Compound & Case & Method & Remark & Result \\
\hline
amorphous In-Ga oxide (In:Ga = 1:5) & Ga atom (bonded to 4 O at 1.82 to 1.90 Å) (the lower in coupling of 2 such), defect-free, quenched sample 7 & DFT-r2SCAN & such values missed their lab check; a learned potential made the glass & ⁷¹Ga NMR quadrupolar coupling parameter C_Q 21.7 MHz; EFG asymmetry parameter η 0.61 \\
amorphous-phase Ga$_2$O$_3$ & Ga atom (bonded to 4 O at 1.83 to 1.88 Å) (the higher in coupling of 2 such), undefected host, quenched structure no. 5 & HSE06 on r²SCAN geometries & such values missed their lab check; a learned potential made the glass & ⁷¹Ga NMR quadrupolar coupling parameter C_Q 12.2 MHz \\
amorphous InGaZnO4 & Ga atom (with a share of the trapped electrons; neighbours O at 1.85, 1.88 and 1.95 Å; nearest metal Zn at 2.50 Å; 1.69 Å from the defect) at an O vacancy with one H 2.2 Å away (charge -1; as H on metal; the missing O was bonded to 1 Ga and 2 Zn; the metals nearest to the vacant site are Zn at 1.6 Å, Ga at 1.7 Å, Zn at 1.7 Å, Zn at 2.7 Å and Zn at 3.3 Å) & LAK on r²SCAN geometries & such values missed their lab check; a learned potential made the glass; it may ionize in a larger cell; metals trap two of the electrons, and in HSE06 such forms are almost never as stable as charge +1 & ⁷¹Ga NMR quadrupolar coupling parameter C_Q -22.1 MHz; EFG asymmetry parameter η 0.58 \\
gallium zinc oxide (amorphous, 1 Ga per 1 Zn) & Ga atom (bonded to 4 O; 3.86 Å from the defect) at interstitial H (charge -1; as H on metal; nearest metals Zn at 1.6 Å, Zn at 1.6 Å, Ga at 2.7 Å, Ga at 3.0 Å and Ga at 3.4 Å) & HSE06 on r²SCAN geometries & such values missed their lab check; a learned potential made the glass; usually not the lowest form at this charge; includes a lasting rearrangement of the glass & ⁷¹Ga NMR quadrupolar coupling parameter C_Q 8.4 MHz \\
amorphous In-Ga-Zn oxide (In:Ga:Zn = 3:2:1) & Ga atom (bonded to 4 O; 3.53 Å from the defect) at an O vacancy (charge 0; the missing O was bonded to 2 In and 2 Ga; nearest metals Ga at 1.7 Å, Ga at 1.8 Å, In at 2.0 Å, In at 2.4 Å and In at 3.5 Å) & DFT-r2SCAN & such values missed their lab check; a learned potential made the glass; includes a lasting rearrangement of the glass & ⁷¹Ga NMR quadrupolar coupling parameter C_Q 15.5 MHz; EFG asymmetry parameter η 0.16 \\
amorphous oxide with a metal composition of In:Ga:Zn = 4:2:3 & Ga atom (neighbours O at 1.81, 1.84 and 1.90 Å; H at 1.59 Å; nearest metal Zn at 2.95 Å; 1.59 Å from the defect) at an O vacancy holding one H (charge -1; as H on metal; the missing O was bonded to 2 In and 1 Ga; nearest metals In at 1.8 Å, In at 1.8 Å, Ga at 2.1 Å, In at 3.1 Å and Ga at 3.2 Å) & DFT-r2SCAN & such values missed their lab check; a learned potential made the glass; it may ionize in a larger cell; metals trap two of the electrons, and in HSE06 such forms are almost never as stable as charge +1 & ⁷¹Ga NMR quadrupolar coupling parameter C_Q 30.2 MHz; EFG asymmetry parameter η 0.43 \\
gallium zinc oxide (amorphous, 1 Ga per 2 Zn) & Ga atom (bonded to 4 O; 3.17 Å from the defect) at interstitial H (charge -1; as H on metal; nearest metals Zn at 1.6 Å, Zn at 1.8 Å, Ga at 3.2 Å, Ga at 3.4 Å and Zn at 3.5 Å) & DFT-r2SCAN & such values missed their lab check; a learned potential made the glass; usually not the lowest form at this charge; includes a lasting rearrangement of the glass & ⁷¹Ga NMR quadrupolar coupling parameter C_Q 23.7 MHz; EFG asymmetry parameter η 0.02 \\
gallium zinc oxide (amorphous, 1 Ga per 5 Zn) & Ga atom (bonded to 5 O; to 4 O without the defect; 3.44 Å from the defect) at an O vacancy holding two H (charge 0; as two H on metals; the missing O was bonded to 2 Ga and 1 Zn; nearest metals Ga at 1.8 Å, Zn at 2.0 Å, Ga at 2.8 Å, Zn at 3.2 Å and Zn at 3.3 Å) & DFT-r2SCAN & such values missed their lab check; a learned potential made the glass; includes a lasting rearrangement of the glass; the sign means little, as η is near 1 & ⁷¹Ga NMR quadrupolar coupling parameter C_Q 7.4 MHz; EFG asymmetry parameter η 0.94 \\
gallium zinc oxide (amorphous, 5 Ga per 1 Zn) & Ga atom (with a share of the trapped electrons; neighbours O at 1.92, 1.95 and 2.04 Å; nearest metal Ga at 2.52 Å; 1.59 Å from the defect) at an O vacancy (charge 0; the missing O was bonded to 2 Ga and 1 Zn; nearest metals Ga at 1.2 Å, Ga at 1.6 Å, Zn at 2.5 Å, Ga at 3.1 Å and Ga at 3.3 Å) & DFT-r2SCAN & such values missed their lab check; a learned potential made the glass & ⁷¹Ga NMR quadrupolar coupling parameter C_Q -26.1 MHz; EFG asymmetry parameter η 0.47 \\
gallium zinc oxide (amorphous, 2 Ga per 1 Zn) & Ga atom (bonded to 4 O; 3.36 Å from the defect) at interstitial H (charge -1; as H on metal; nearest metals Zn at 1.7 Å, Ga at 1.7 Å, Ga at 3.2 Å, Ga at 3.3 Å and Ga at 3.4 Å) & HSE06 on r²SCAN geometries & such values missed their lab check; a learned potential made the glass; usually not the lowest form at this charge; includes a lasting rearrangement of the glass & ⁷¹Ga NMR quadrupolar coupling parameter C_Q 24.6 MHz \\
amorphous oxide with a metal composition of In:Ga:Zn = 1:2:1 & Ga atom (neighbours O at 1.83, 1.84 and 1.84 Å; H at 1.60 Å; nearest metal Zn at 2.93 Å; 1.6 Å from the defect) at an O vacancy holding two H (charge 0; as two H on metals; the missing O was bonded to 2 Ga and 1 Zn; nearest metals Zn at 1.7 Å, Ga at 1.9 Å, Ga at 2.1 Å, Ga at 3.1 Å and Zn at 3.3 Å) & DFT-r2SCAN & such values missed their lab check; a learned potential made the glass & ⁷¹Ga NMR quadrupolar coupling parameter C_Q 22.1 MHz; EFG asymmetry parameter η 0.03 \\
indium gallium oxide (amorphous, 2 In per 1 Ga) & Ga atom (bonded to 5 O; 2.62 Å from the defect) at interstitial H (charge -1; as H on metal; nearest metals In at 1.9 Å, In at 1.9 Å, Ga at 2.6 Å, In at 3.2 Å and Ga at 3.3 Å) & HSE06 on r²SCAN geometries & such values missed their lab check; a learned potential made the glass; usually not the lowest form at this charge; includes a lasting rearrangement of the glass & ⁷¹Ga NMR quadrupolar coupling parameter C_Q -19.7 MHz \\